First-principles data

When FeNi2Te4 (C2/m) (+1% biaxial strain in the (100) plane, other dimensions held) is calculated with PET-OMat-S (machine-learned potential), the elastic strain energy is 1.930 meV/atom and the direction-averaged in-plane stress σip (positive for tension) is 1.419 GPa.
We ran Stillinger-Weber (force field) on Cd4Se3Te (Cm) (+2.4% biaxial strain in the (100) plane) and found that its elastic strain energy is 10.43 meV/atom and its direction-averaged in-plane stress σip (positive for tension) is 2.317 GPa.
When AgCoLa₂ (P2₁/m) (uniaxial strain ε = -1.5% along [010]) is calculated with PET-OMat-S (machine-learned potential) (remark: doubtful: it relaxed to a cell whose proportions differ from the given one's by over 8%), the elastic strain energy is 0.314 meV/atom and the uniaxial tensile stress (negative in compression) is -0.274 GPa.
We ran DFT (PBEsol) on ordered Zr₀.₇₅Ti₀.₂₅O₂ (P4̄3m) (+2.4% equibiaxial strain in (001), other strain components zero) and found that its elastic strain energy is 18.48 meV/atom and its direction-averaged in-plane stress σip (positive for tension) is 11.26 GPa.
When ordered Sr₂InZn₃Sn₁.₅Ge₂.₅ (Fmm2) (under biaxial strain of -1.5% in the (001) plane) is calculated with PET-OMat-S (machine-learned potential), the elastic strain energy is 2.207 meV/atom and the direction-averaged in-plane stress σip (positive for tension) is -0.976 GPa.
We ran PET-OMAD-S+D3(BJ) (machine-learned potential) on AuYO₂ (P6₃/mmc) (uniaxial strain ε = +1.5% along [112̄0]) and found that its elastic strain energy is 1.574 meV/atom and its uniaxial tensile stress (negative in compression) is 2.067 GPa.
We ran r2SCAN meta-GGA on Be₃Ba₃As₂PH₃ (R3) (under biaxial strain of +0.8% in the (101̄0) plane) and found that its elastic strain energy is 0.819 meV/atom and its direction-averaged in-plane stress σip (positive for tension) is 1.002 GPa.
When Al₃Co (P6₃/mmc) (ε = +2.25% along [0001], all other strain components zero) is calculated with MEAM (force field), the elastic strain energy is 4.229 meV/atom and the uniaxial tensile stress (negative in compression) is 4.031 GPa.
When Ag₆GeSO₈ (I4₁/amd) (under biaxial strain of +1% in the (001) plane) is calculated with MS-PBEl, the elastic strain energy is 0.441 meV/atom and the direction-averaged in-plane stress σip (positive for tension) is 0.681 GPa.
We ran PET-OMat-S (machine-learned potential) on Ag9Cu (C2/m) (+2% uniaxial strain along [001]) and found that its elastic strain energy is 0.836 meV/atom and its uniaxial tensile stress (negative in compression) is 0.671 GPa.
When ordered Mo₀.₅W₀.₅O₃ (P4mm) (-3% equibiaxial strain in (001), other strain components zero) is calculated with PET-MAD-S 1.6 (machine-learned potential), the elastic strain energy is 35.26 meV/atom and the direction-averaged in-plane stress σip (positive for tension) is -14.10 GPa.
We ran PBEsol+D3(BJ) on SbGaO₂Se (P4mm) (under biaxial strain of -0.75% in the (001) plane) and found that its elastic strain energy is 1.396 meV/atom and its direction-averaged in-plane stress σip (positive for tension) is -1.841 GPa.
When Sc₂Na₂As₂O (I4/mmm) (ε = +3.6% along [001], all other strain components zero) is calculated with SevenNet-l3i5 (machine-learned potential), the elastic strain energy is 5.457 meV/atom and the uniaxial tensile stress (negative in compression) is 2.092 GPa.
We ran DFT (PBEsol) on Ag₂CeK₂S₄ (C2/m) (uniaxial strain ε = -1.5% along [001]) and found that its elastic strain energy is 0.969 meV/atom and its uniaxial tensile stress (negative in compression) is -0.714 GPa.
When Hg₅MgTe₆ (P3m1) (ε = +1.5% along [112̄0], all other strain components zero) is calculated with SevenNet-l3i5 (machine-learned potential), the elastic strain energy is 1.226 meV/atom and the uniaxial tensile stress (negative in compression) is 0.706 GPa.
When Sn₂Ge₂Si₃ (R3m) (under biaxial strain of -0.8% in the (0001) plane) is calculated with r2SCAN meta-GGA, the elastic strain energy is 1.744 meV/atom and the direction-averaged in-plane stress σip (positive for tension) is -1.336 GPa.
When COS (R3m) (+1% biaxial strain in the (10-10) plane) is calculated with r2SCAN+rVV10, the elastic strain energy is -0.040 meV/atom and the direction-averaged in-plane stress σip (positive for tension) is 0.226 GPa.
When an isolated sheet of tungsten disulfide (WS₂) (in-plane strain: -1%, biaxial) is calculated with PET-OMat-S (machine-learned potential), the elastic strain energy is 3.078 meV/atom and the mean in-plane 2D stress (positive = tensile) is -1.708 N/m.
We ran Stillinger-Weber (force field) on 4H-ZnS (P63mc) (+2% uniaxial strain along [0001]) and found that its elastic strain energy is 1.525 meV/atom and its uniaxial tensile stress (negative in compression) is 1.256 GPa.
When PtNi₂Ti (P4/mmm) (under biaxial strain of +3% in the (001) plane) is calculated with EAM (force field) (remark: doubtful: it relaxed to a cell whose proportions differ from the given one's by over 8%), the elastic strain energy is 5.252 meV/atom and the direction-averaged in-plane stress σip (positive for tension) is 1.865 GPa.
We ran PET-OMAD-S (machine-learned potential) on Ti3AlN (Pm-3m) (+3% biaxial strain in the (111) plane) and found that its elastic strain energy is 16.57 meV/atom and its direction-averaged in-plane stress σip (positive for tension) is 6.483 GPa.
When GaPt₂Sc₃ (Immm) (under biaxial strain of +0.5% in the (010) plane) is calculated with SevenNet-0 (machine-learned potential), the elastic strain energy is 0.338 meV/atom and the direction-averaged in-plane stress σip (positive for tension) is 0.549 GPa.
We ran r2SCAN meta-GGA on Ni₂CaAs₂ (P4/nmm) (under biaxial strain of -3% in the (001) plane) and found that its elastic strain energy is 14.97 meV/atom and its direction-averaged in-plane stress σip (positive for tension) is -4.788 GPa.
When A15 AuZr₃ (under biaxial strain of +1.5% in the (111) plane) is calculated with EAM (force field), the elastic strain energy is 0.151 meV/atom and the direction-averaged in-plane stress σip (positive for tension) is 0.036 GPa.
We ran PET-OMat-S (machine-learned potential) on BaRh3Zn2 (P6/mmm) (-2.4% biaxial strain in the (0001) plane) and found that its elastic strain energy is 12.61 meV/atom and its direction-averaged in-plane stress σip (positive for tension) is -4.735 GPa.
When Al₂In₃P₂N₂As (Pm) (uniaxial strain ε = +2% along [001]) is calculated with r2SCAN meta-GGA, the elastic strain energy is 3.465 meV/atom and the uniaxial tensile stress (negative in compression) is 2.926 GPa.
When Al₂Ti (Pmmn) (under biaxial strain of -1.5% in the (001) plane) is calculated with PET-OMAD-S (machine-learned potential), the elastic strain energy is 4.189 meV/atom and the direction-averaged in-plane stress σip (positive for tension) is -2.797 GPa.
When B₄P₃As (P3m1) (shear strain of +1.2% between the [112̄0] and [11̄00] directions) is calculated with DFT (PBEsol), the elastic strain energy is 0.887 meV/atom and the τ_shear is 1.964 GPa.
We ran HSE06 hybrid DFT on SC16 gallium arsenide (uniaxial strain ε = -1% along [110]) and found that its elastic strain energy is 0.898 meV/atom and its uniaxial tensile stress (negative in compression) is -1.273 GPa.
When IGZO (InGaZnO₄) (R3m) (under biaxial strain of +1% in the (101̄0) plane) is calculated with r2SCAN meta-GGA, the elastic strain energy is 1.704 meV/atom and the direction-averaged in-plane stress σip (positive for tension) is 2.442 GPa.
We ran PET-OMat-S (machine-learned potential) on wurtzite beryllium oxide (ε = -3.6% along [11̄00], all other strain components zero) and found that its elastic strain energy is 12.16 meV/atom and its uniaxial tensile stress (negative in compression) is -15.84 GPa.
When InSbSSe₂ (P3m1) (uniaxial strain ε = -0.5% along [112̄0]) is calculated with DFT-LDA, the elastic strain energy is 0.164 meV/atom, the uniaxial tensile stress (negative in compression) is -0.363 GPa and the hole effective mass (harmonic mean over directions) is 0.483 m0.